Simulation summary

Q: What does the study of adsorption in HSE06 (starting from r2SCAN's structures) give for the (111) LiIrB surface (No. 70)?
A: The sulfur adsorption energy calculated with the HSE06 hybrid functional is -2.484 eV.

Q: What does the study of adsorption in HSE06 (starting from r2SCAN's structures) give for the (001) Cu$_3$Al surface (No. 59)?
A: The sulfur adsorption energy calculated with the HSE06 hybrid functional is -1.128 eV.

Q: What does the study of adsorption in HSE06 (starting from r2SCAN's structures) give for the (111) Cu$_7$Al surface (No. 225)?
A: The sulfur adsorption energy calculated with the HSE06 hybrid functional is -0.973 eV.

Task: estimate the the study of adsorption in HSE06 (starting from r2SCAN's structures) result for the (103) surface of Tb2Cu3Ga5 (P-4m2) (remark: on one of two sides that nearly tie).
Answer: sulfur adsorption energy calculated with the HSE06 hybrid functional -2.042 eV

Task: estimate the the study of adsorption in HSE06 (starting from r2SCAN's structures) result for the (001) Cu$_{23}$Ag$_{17}$ surface (No. 1).
Answer: sulfur adsorption energy calculated with the HSE06 hybrid functional -1.08 eV

Q: What does the study of adsorption in HSE06 (starting from r2SCAN+rVV10's structures) give for the (001) surface of Tb2Te3 (Fddd)?
A: The sulfur adsorption energy calculated with the HSE06 hybrid functional is -0.13 eV.

Q: What does the study of adsorption in HSE06 (starting from r2SCAN+rVV10's structures) give for the (001) Sr$_3$AlSb$_3$ surface (No. 64)?
A: The sulfur adsorption energy calculated with the HSE06 hybrid functional is -0.92 eV.

Task: estimate the the study of adsorption in HSE06 (starting from r2SCAN's structures) result for the (112) YCuGa$_3$ surface (No. 119).
Answer: sulfur adsorption energy calculated with the HSE06 hybrid functional -1.497 eV

Task: estimate the the study of adsorption in HSE06 (starting from r2SCAN's structures) result for the (0001) Ca$_2$Ag$_{12}$Al$_5$ surface (No. 166).
Answer: sulfur adsorption energy calculated with the HSE06 hybrid functional -1.912 eV

Q: What does the study of adsorption in HSE06 (starting from r2SCAN's structures) give for the (10$\bar{1}$1) Rh$_4$AlSi$_3$ surface (No. 146) (remark: on one of two sides that nearly tie)?
A: The sulfur adsorption energy calculated with the HSE06 hybrid functional is -0.937 eV and the HSE06 adsorption energy of H relative to that of S is 0.83 eV.

Task: estimate the the study of adsorption in HSE06 (starting from r2SCAN's structures) result for the (10$\bar{1}$) Mg$_4$ZrN$_4$ surface (No. 2).
Answer: sulfur adsorption energy calculated with the HSE06 hybrid functional -1.26 eV